Computed values

compound & symmetry & case & functional & remark & result \\
\hline
NiV2O6 & C2/c & (001) surface, 5.3 Å film & mBEEF & doubtful: it includes the strain energy of another functional's geometry & surface energy 0.6 J/m2 \\
ZnAg$_{4}$Pd$_{5}$(1 1 0) surface & P4/mmm, No. 123 & 8.0 Å slab & HSE12 & doubtful & density of states within about 0.2 eV of the Fermi level 0.208 states/eV per atom \\
ScMnRuSi2 & I-4m2 & neutral Mn-on-Sc antisite, 25-atom cell & r2SCAN & - & density of states within about 0.4 eV of the Fermi level 0.382 states/eV per atom; spin polarisation near the Fermi level 14.57 %; net spin moment of the cell 18.24 μB; largest spin moment on one atom 4.312 μB \\
ZrLaN$_{2}$ & R$\bar{3}$m, No. 166 & $\mathrm{Mo_{Zr}}$ center, 1 out of 7 & PET-OMat-S (machine-learned potential) & - & substitution energy 3.5 eV \\
NbCoP & Pnma & (010) surface, 3.6 Å film & r2SCAN+rVV10 & - & work function 4.5 eV \\
SnIrSe(0 1 0) surface & P2$_{1}$/c, No. 14 & 9.5 Å slab & HSE06 & doubtful: it includes the strain energy of another functional's geometry & surface energy 1.2 J/m2 \\
CaBi2SnO6 & R3 & neutral O vacancy (3-fold site), 40-atom cell & HSE06 & - & mean outward shift of the defect site's first shell of neighbours -0.239 Å; largest shift of a host atom 0.266 Å \\
Ni$_{2}$TaHf$_{3}$ & Fmm2, No. 42 & - & PBEsol & - & volume 17 Å³/atom \\
Ga2 S1 Se1 Te1 & Cc & - & PBEsol & - & formation energy -0.5 eV/atom \\
TiZrTe$_{3}$ & P$\bar{1}$, No. 2 & $\mathrm{Se_{Te}}$ center (4-fold site), 1 out of 18 & PET-OMat-S (machine-learned potential) & - & substitution energy -0.7 eV \\
ZnRbP & P6$_{3}$/mmc, No. 194 & $\mathrm{As_{P}}$ center, 1 out of 18 & r2SCAN & - & calculated widest gap near the Fermi level 1.075 eV; calculated gap between filled and empty levels 1.075 eV \\
Rh$_{3}$W & C2/m, No. 12 & $\mathrm{N_{i}}^{×}$ center, 32-atom supercell & SOGGA & - & density of states within about 0.4 eV of the Fermi level 0.769 states/eV per atom \\
BaBr2F8 & I-4 & S substituting for F (site 2 of 4), 1 in 32 & HSE06 & - & calculated gap between filled and empty levels 2.530 eV; net spin moment of the cell 1 μB; largest spin moment on one atom 0.498 μB \\
SnAgScS$_{4}$ & Imma, No. 74 & - & r2SCAN & - & volume 22 Å³/atom \\
VTi$_{2}$CN$_{2}$ & I4mm, No. 107 & $\mathrm{Va_{C}}^{×}$ center, 30-atom simulation cell, with respect to the elemental phases & PET-OMAD-S (machine-learned potential) & - & formation energy 0.8 eV \\
GeSeO & P3$_{1}$, No. 144 & - & PBEsol & - & energy of mixing from GeO2 and GeSe2 in the P3121 structure 72.56 meV/atom \\
ordered Al$_{0.8}$Ga$_{0.2}$P$_{0.4}$As$_{0.6}$ & Cm, No. 8 & - & r2SCAN & - & density 3.530 g/cm³; mean distance to the nearest neighbour 2.401 Å; lattice constant a 20.55 Å; lattice constant b 3.954 Å; lattice constant c 5.586 Å; β of the conventional cell 105.8 ° \\
SnInAg$_{5}$ & P4/mmm, No. 123 & $\mathrm{Sb_{Sn}}$ center, 1 out of 4 & PET-OMat-S (machine-learned potential) & - & substitution energy 0.0 eV \\
Ga$_{4}$PdPt$_{3}$Ba$_{2}$ & C222, No. 21 & - & HSE12 & - & density of states within about 0.4 eV of the Fermi level 0.412 states/eV per atom \\
Ni$_{2}$PdSc$_{3}$ & P4/mmm, No. 123 & - & LDA & - & density of states within about 0.2 eV of the Fermi level 0.630 states/eV per atom \\
BiCuYb(10$\bar{1}$0) surface & P6$_{3}$mc, No. 186 & 7.9 Å slab & PBEsol & - & density of states within about 0.2 eV of the Fermi level 3.060 states/eV per atom \\
CoHfAs(1 0 0) surface & Pnma, No. 62 & 9.6 Å slab & LDA & - & work function 4.7 eV \\
Hg2SSe & I-42d & Bi substituting for Se, 1 in 10 & MACE-MPA-0+D3(BJ) (machine-learned potential) & - & substitution energy 1.2 eV \\
NiY$_{2}$N$_{2}$(0 0 1) surface & I4/mmm, No. 139 & 11.9 Å slab & PBEsol & - & surface energy 1.7 J/m2 \\